formula & symmetry & system & method & remark & result \\
\hline
bixbyite Y$_2$O$_3$ & - & yttrium–oxygen divacancy, q = -3, Y site (6 × O, 2.28 Å) & DFT-r2SCAN & the vacancy's electrons may be shared out unevenly & Bader charge of O (mean over 2 atoms 2.6 Å from the defect's centre) -1.43 e; Bader charge of Y (one atom 2.8 Å from the defect's centre, the lower in value of 2 sorts there) 1.62 e; Bader charge of Y (one atom 2.8 Å from the defect's centre, the higher in value of 2 sorts there) 2.04 e; Bader charge of Y (one atom 3.1 Å from the defect's centre) 1.71 e; Bader charge of O (mean over 2 atoms 3.1 Å from the defect's centre) -1.43 e; Bader charge of O (one atom 3.5 Å from the defect's centre) -1.49 e \\
hydroxyl-covered monoclinic ZrO$_2$($\bar{1}$11) with a bridging OH density of 4.5 × 10¹⁴ cm⁻² & - & O atom (bonded to N, and to Zr of the surface) of intact adsorbed N2O, at a coverage of 0.75/nm² & r²SCAN on r²SCAN+rVV10 geometries & less sure, as electrons probably drifted into a level that the hole pulls down & Bader charge of O (with the core hole, counting its charge) -0.26 e; adsorbate's gain of Bader electrons with the core hole (which overstates the charge transfer) 0.20 \\
clean Pd(111) surface & - & O atom (bonded to Ru, and to Pd of the surface; one of 3 alike) of intact adsorbed RuO4, at a coverage of 0.95/nm² & r²SCAN on r²SCAN+rVV10 geometries & - & Bader charge of O (ground state) -0.72 e; Bader charge of O (with the core hole, counting its charge) -0.56 e; adsorbate's gain of Bader electrons with the core hole (which overstates the charge transfer) 0.87 \\
ordered Hf$_{0.5}$Zr$_{0.5}$O$_2$ & Pc & pair made of Y replacing Hf and C replacing O, polar orthorhombic polymorph, (001) planes occupied alternately by hafnium and zirconium, defect of net charge +1 at the oxygen position 2.04 to 2.16 Å from 2 Zr and 2.13 Å from 1 Hf & DFT-r2SCAN & - & Bader charge of O (one atom 2.8 Å from the defect's centre, the lower in value of 2 sorts there) -1.35 e; Bader charge of O (one atom 2.8 Å from the defect's centre, the higher in value of 2 sorts there) -1.22 e; Bader charge of O (one atom 2.9 Å from the defect's centre) -1.33 e; Bader charge of O (one atom 3.0 Å from the defect's centre) -1.33 e; Bader charge of O (mean over 2 atoms 3.3 Å from the defect's centre) -1.33 e; Bader charge of O (one atom 3.6 Å from the defect's centre) -1.35 e \\
hafnon (HfSiO$_4$) & - & pair made of interstitial H and P replacing Si, in the q = -2 charge state & DFT-r2SCAN & - & Bader charge of O (one atom 1.4 Å from the defect's centre) -1.46 e; Bader charge of Si (one atom 1.9 Å from the defect's centre) 3.10 e; Bader charge of O (mean over 2 atoms 2.0 Å from the defect's centre) -1.46 e; Bader charge of O (one atom 2.3 Å from the defect's centre) -1.40 e; Bader charge of O (one atom 2.5 Å from the defect's centre) -1.41 e; Bader charge of O (one atom 2.7 Å from the defect's centre) -1.42 e \\
corundum (Al$_2$O$_3$) & - & pair made of La replacing Al and Ga replacing Al, in the q = 0 charge state & DFT-r2SCAN & - & Bader charge of O (one atom 2.9 Å from the defect's centre) -1.63 e; Bader charge of O (mean over 2 atoms 3.0 Å from the defect's centre) -1.58 e; Bader charge of O (one atom 3.4 Å from the defect's centre) -1.61 e; Bader charge of O (one atom 3.7 Å from the defect's centre) -1.67 e; Bader charge of O (one atom 3.8 Å from the defect's centre) -1.58 e; Bader charge of O (one atom 3.9 Å from the defect's centre, the lower in value of 2 sorts there) -1.67 e \\
bare GaAs(110) & - & O atom (bonded to Ru, and to As and Ga of the surface) of intact adsorbed RuO4, coverage 0.74 per nm² & r²SCAN on r²SCAN+rVV10 geometries & partly dissociated, with a bond stretched by over 18%; a bond of the surface opens & Bader charge of O (ground state) -1.06 e \\
Co1 Si2 & Fm$\bar{3}$m & brittle cleavage along a (111) sheet of O solutes occupying Si lattice sites, fluorite (C1) structure, 2.05 O atoms/nm², i.e. 1 per 4 primitive cells of the cleavage plane, no net charge in the cell, fracture between atomic planes separated by 1.53 Å, both surfaces terminated by Si, O located on the relaxed fracture surface & DFT-r2SCAN & r2SCAN probably overstates the clean faces' magnetism & Bader charge of O -1.34 e; shortest O-Si distance 1.716 Å; height of O above the outermost host atom -0.28 Å \\
amorphous Ta2O5 with 4.7 OH per nm² & - & surface O atom (bonded to 2 Ta; 2.0 Å below the adsorbate-free surface's top heavy atom) beside the adsorbed product of the step O-Zr(C5H5)(NMe2)2* + H2O → O-Zr(C5H5)(NMe2)(OH)* + HNMe2 (earlier: ZrCp(NMe2)3 binds at O-H and loses NMe2 as HNMe2), coverage 0.79 per nm² & r²SCAN on r²SCAN+rVV10 geometries & one small patch, and a learned potential made the glass; the surface is metastable, as it has a lower form; the product may have lower forms & Bader charge of O (ground state) -1.18 e; Bader charge of O (with the core hole, counting its charge) -0.73 e \\
baddeleyite-type HfO$_2$ & - & pair made of Zr replacing Hf and Lu replacing Hf, charge -1, atom: O with 1 Zr at 2.00 Å, 1 Hf at 2.09 Å and 1 Lu at 2.15 Å, 2.0 Å from the defect & DFT-r2SCAN & - & Bader charge of O (ground state) -1.31 e; change in the Bader charge of O (from the perfect crystal) -0.01 e \\
bare Co(0001) & - & O atom (bonded to C, and to 2 Co of the surface) of intact adsorbed EtCOOH, coverage 1.19 per nm² & r²SCAN on r²SCAN+rVV10 geometries & - & Bader charge of O (ground state) -1.25 e; Bader charge of O (with the core hole, counting its charge) -0.79 e; adsorbate's gain of Bader electrons with the core hole (which overstates the charge transfer) 0.75 \\
OH-terminated α-cristobalite SiO$_2$(101) bearing 4.9 single Si–OH groups per square nanometer & - & surface O atom (bonded to Si, and to Si of the adsorbate; 0.1 Å above the adsorbate-free surface's top heavy atom) beside the adsorbed product of the step O-SiH2(NHtBu)* + OH → O-SiH(NHtBu)(OH)* + H (earlier: SiH2(NHtBu)2 binds at O-H and loses NHtBu as tBuNH2), at a coverage of 0.61/nm² & r²SCAN on r²SCAN+rVV10 geometries & the product may have lower forms & Bader charge of O (ground state) -1.62 e; Bader charge of O (with the core hole, counting its charge) -0.90 e \\
hydroxylated wurtzite ZnO(10$\bar{1}$0) with 3.0 terminal OH, 3.0 bridging OH and 3.0 H$_2$O per nm² & - & surface O atom (bonded to H and Zn, and to Hf of the adsorbate; accepting an H bond from O; 0.1 Å above the adsorbate-free surface's top heavy atom) beside the adsorbed product of the step O-H* + Hf(NEtMe)4 → O-Hf(NEtMe)3* + HNEtMe, at a coverage of 0.75/nm² & r²SCAN on r²SCAN+rVV10 geometries & the product may have lower forms & Bader charge of O (ground state) -1.32 e; Bader charge of O (with the core hole, counting its charge) -0.84 e \\
surface-hydroxylated anatase TiO$_2$(001) (4.7 OH_t/nm²) & - & O atom (bonded to C, and to Ti of the surface) of intact adsorbed MeCHO, at a coverage of 0.78/nm² & r²SCAN on r²SCAN+rVV10 geometries & the real surface's full reconstruction is left out; at best metastable, as a reacted form is lower & Bader charge of O (ground state) -1.18 e \\
beta-Ga$_2$O$_3$ & - & Pt replacing Ga, charge -1, on the Ga site with 6 O at 1.94 to 2.07 Å, atom: O with 3 Ga at 1.88 to 2.08 Å and 1 Pt at 2.07 Å, 2.1 Å from the defect & DFT-r2SCAN & - & Bader charge of O (ground state) -1.20 e; change in the Bader charge of O (from the perfect crystal) 0.11 e \\
α-quartz GeO$_2$ & P3$_1$21 & oxygen–germanium divacancy, in the q = -2 charge state & DFT-r2SCAN & - & Bader charge of O (one atom 0.7 Å from the defect's centre) -1.29 e; Bader charge of Ge (one atom 1.2 Å from the defect's centre) 2.55 e; Bader charge of Ge (one atom 2.2 Å from the defect's centre) 2.52 e; Bader charge of O (mean over 2 atoms 2.4 Å from the defect's centre) -1.29 e; Bader charge of O (one atom 2.5 Å from the defect's centre) -1.28 e; Bader charge of O (one atom 3.0 Å from the defect's centre) -1.28 e \\
Si(111), with one OH on each top Si atom & - & surface O atom (bonded to H and Si, and to Zr of the adsorbate; 0.1 Å below the adsorbate-free surface's top heavy atom; one of 2 alike) beside reacted ZrCl4 (split into Cl3Zr (on O) and Cl (with no bond to the surface)), coverage 0.87 per nm² & r²SCAN on r²SCAN+rVV10 geometries & an idealized termination; other products may be lower & Bader charge of O (ground state) -1.46 e; Bader charge of O (with the core hole, counting its charge) -0.92 e \\
amorphous InGaZnO$_4$ surface with OH at an areal density of 6.9 nm⁻² & - & surface O atom (bonded to H and In, and to In of the adsorbate; 0.4 Å above the adsorbate-free surface's top heavy atom) beside intact adsorbed (3-dimethylaminopropyl)dimethylindium, at a coverage of 0.86/nm² & r²SCAN on r²SCAN+rVV10 geometries & one small patch, and a learned potential made the glass; the surface is metastable, as it has a lower form; partly dissociated, with a bond stretched by over 18%; a bond of the surface opens & Bader charge of O (ground state) -1.28 e; Bader charge of O (with the core hole, counting its charge) -0.83 e \\
clean Pt(111) surface & - & O atom (in OH; bonded to H, and to 2 Pt of the surface; donating an H bond to O) of reacted H2O2 (split into 2 × OH (on Pt)), at a coverage of 0.94/nm² & r²SCAN on r²SCAN+rVV10 geometries & other products may be lower & Bader charge of O (ground state) -0.97 e; Bader charge of O (with the core hole, counting its charge) -0.73 e; adsorbate's gain of Bader electrons with the core hole (which overstates the charge transfer) 0.72 \\
AlN(0001) with 0.75 ML OH and 0.25 ML H$_2$O together capping every top Al atom & - & surface O atom (bonded to H and Al; accepting an H bond from O, donating an H bond to Cl; 0.1 Å below the adsorbate-free surface's top heavy atom) beside reacted SiH2Cl2 (split into ClH2Si (on O) and Cl (with no bond to the surface)), at a coverage of 1.00/nm² & r²SCAN on r²SCAN+rVV10 geometries & the slab has an unscreened polarization field; the surface is metastable, as it has a lower form; other products may be lower & Bader charge of O (ground state) -1.45 e; Bader charge of O (with the core hole, counting its charge) -0.92 e \\
Ru(0001) slab with an ordered (2×2) overlayer of O adatoms in threefold hcp positions (¼ monolayer) & - & surface O atom (bonded to Ru, and to W of the adsorbate; 0.9 Å above the adsorbate-free surface's top heavy atom) beside the adsorbed product of the step WF6 → WF5* + F*, at a coverage of 0.99/nm² & r²SCAN on r²SCAN+rVV10 geometries & the product may have lower forms & Bader charge of O (ground state) -0.94 e; Bader charge of O (with the core hole, counting its charge) -0.65 e \\
zircon-type ZrSiO$_4$ & - & P replacing Si, charge -1, atom: O with 1 P at 1.56 Å and 2 Zr at 2.22 to 2.26 Å, 1.6 Å from the defect & DFT-r2SCAN & - & Bader charge of O (ground state) -1.47 e; change in the Bader charge of O (from the perfect crystal) 0.01 e \\
Ni1 Si2 & Fm$\bar{3}$m & bound O–vacancy pair, with the vacancy on the Ni site,, O adjacent to 2 Si & DFT-r2SCAN & - & Bader charge of O -1.67 e; Bader volume of O 11.8 Å³ \\
TiN(001)/a-SiO$_2$/TiN(001) stack with 1.7 extra O atoms per nm² & - & O atom (bonded to 2 Si at 1.61 to 1.66 Å with an angle of 134°; 2.6 Å from the defect's centre; 3.7 Å into the amorphous SiO2 from the electrode's outer plane) at an O vacancy (3.9 Å into the amorphous SiO2 from the electrode's outer plane) in a stack & DFT-r2SCAN & one small model of the interface & Bader charge of O (ground state) -1.66 e; gain of electrons on the atom with a core hole (in the bands within about 1 eV of the Fermi level) 0.00 \\